According to r²SCAN+SOC, a neutral Se vacancy (site 1 of 3) in Sc6ZnSe5 (C2/m) (36-atom cell) has a density of states N(E) averaged over approximately E_F ± 0.4 eV of 0.422 states/eV per atom.
According to r²SCAN, a (100)-oriented Rh3RuHf4 surface (I4/mmm, tetragonal) (11.3-Å-thick slab) has a surface energy of 1.72 J/m^2.
At the GGA-PBEsol level, zinc substituting for gallium (Zn_Ga) in GaBaBO3F2 (P63/m, hexagonal) (sublattice concentration 1/6) shows a net spin magnetic moment per cell of 1 Bohr magnetons and a highest spin moment of any atom of 0.114 Bohr magnetons.
At the r²SCAN level, a (110)-oriented Ni3CoSc4 surface (P4/mmm, tetragonal) (8.8-Å-thick slab) shows a calculated E_g of 0.00 eV.